Computed values

Formula, Symmetry, System, Theory, Remark, Result, measured
Hf3NbRu2, I-4m2, -, PBEsol, doubtful, mixing energy relative to Hf₂Ru and Nb₂Ru in the P4/mmm structure 10.76 meV per atom, -
GaAl₃N₃P, Amm2, at 5 GPa, rev-vdW-DF2, -, computed VBM–CBM gap 0.0 eV, -
Ga4N2PAs, Pm, -, r2SCAN, -, crystallographic density Dx 5.311 g cm⁻³; mean nearest-neighbor separation 2.078 Å; a 5.914 Å; unit-cell edge length b 3.542 Å; length of lattice vector c 6.160 Å; angle β between the conventional lattice vectors a and c 90.01 degrees, -
RhNi₃, I4/mmm, -, PET-OMat-S (machine-learned potential), -, volume per atom 12 Å^3/atom, -
Ti₂Ru₄AgAl₃, P4mm, -, PBEsol, -, average DOS within approximately ±0.2 eV of the Fermi level 0.454 states/eV per atom; shear modulus (VRH average) 89.13 GPa; modulus of elasticity (Hill average) 230.2 GPa; C11 332.7 GPa; C12 114.8 GPa; C13 136.6 GPa, -
PtAg, P63/mmc, -, LDA, -, average DOS within approximately ±0.2 eV of the Fermi level 0.403 states/eV per atom; mean carrier speed at the Fermi energy 8.405 10⁵ m/s, -
cubic Laves phase GdNi₂, -, -, r2SCAN, -, total magnetic moment per atom 0.0 μ_B/atom, saturation moment per atom = 2.37 μB (C15 Laves (MgCu2 type))
TaTi₃Mo₄, Pmmm, -, HSE06, -, incompressibility 198 GPa, -
LuAlSi2, P-3m1, -, r2SCAN, -, volume per atom 19 Å^3/atom, -
Cu₂GeS₃, P31m, -, HSE06, -, average DOS within approximately ±0.4 eV of the Fermi level 0.144 states/eV per atom, -
Sn3Si7, I-4m2, -3% uniaxial strain along [110], HSE06, -, computed VBM–CBM gap 0.0 eV, -
HfZrCS, P6̄m2, -, PET-OMAD-S (machine-learned potential), -, C44 140.1 GPa; Voigt-Reuss-Hill Poisson ratio ν_VRH 0.224; polycrystalline longitudinal elastic wave velocity vl 5.968 km/s; transverse acoustic velocity vT in polycrystalline form 3.558 km/s; Debye temperature ΘD from the average sound velocity 478.0 K, -
In₂SnGeTe₄, P2/m, -, LDA, -, average DOS within approximately ±0.2 eV of the Fermi level 0.425 states/eV per atom, -
BeZn₃SeTe₃, R3m, -, r2SCAN, -, direction-averaged hole mass mh (harmonic mean) 0.269 m_e, -
zinc-blende CdS, -, -, DD-r2SCANH, -, computed VBM–CBM gap 2.6 eV, "band gap = 2.42 eV (sphalerite, 298 K)"
Ag₂InGaO₄, P3̄m1, -, M06-HF, -, computed VBM–CBM gap 9.5 eV, -
TaPd₂, Cmcm, ε_biax = +0.8% in the (001) plane, HSE06, doubtful; without LO-TO splitting, highest Γ-point phonon frequency 220 cm⁻¹, -
SrAgLaIn, P4mm, -, PET-MAD-S 1.6 (machine-learned potential), without LO-TO splitting, highest Γ-point phonon frequency 114 cm⁻¹, -
WMoAgAl9, P312, -, PBEsol, doubtful, bulk resistivity at room temperature 176 micro-ohm cm, -
NiAs-type BaO, -, initial structure: P63/mmc, PET-OMAD-S (machine-learned potential), -, incompressibility 71 GPa, "BaO (halite, Fm-3m): bulk modulus = 66.2 GPa (isothermal)"
La2NSeF, C2/m, -, AM05, -, computed VBM–CBM gap 2.1 eV, -
Al2B3N5, R3m, -0.75% biaxial strain in the (0001) plane, PBEsol, -, volume per atom 8 Å^3/atom, -
Sr₂CrNbO₆, C2/m, at 6 GPa, TASK, not the ground state, maximum spin magnetic moment on a single atom 2.771 μB, -
ScPdSi, P6₃/mmc, in the LaPdSi lattice, HSE06, -, average DOS within approximately ±0.2 eV of the Fermi level 0.526 states/eV per atom, -